First-principles data

The etch step (*O)2SiF2 + H2O(g) → (*O)SiF2(OH) + *OH (H2O breaking the Si-O back bond; once the site has reacted with 1 HF) on a-SiO2 slab carrying 1.4 free OH per nm² of surface (at the Si that starts bonded to F at 1.58, F at 1.58, O at 1.59 and O at 1.61 Å, whose 1.61 Å bond breaks, 1.45 nm² cell) was studied in rev-vdW-DF2//r2SCAN+rVV10 (remark: not checked against measurements; one patch of a glass that a learned potential made; one site of one small amorphous model; the surface is metastable, as it has a lower form), where its adsorption energy before reaction (negative if bound) equals -0.44 eV and its reaction energy (from the separated reactants to the product) equals -0.83 eV.
The reaction SiH2(NEt2)2 → SiH2(NEt2)* + NEt2* (dissociative adsorption) on bare Ge(100) with asymmetric dimers in a p(2×2) arrangement (1.28 nm² cell) was studied in RPBE//r2SCAN+rVV10 (remark: not checked against measurements), where its adsorption energy before reaction (negative if bound) equals 0.56 eV, its reaction energy (from the separated reactants to the product) equals 0.64 eV and its reaction energy (from the separated reactants to the product, at the best site found) equals 0.46 eV.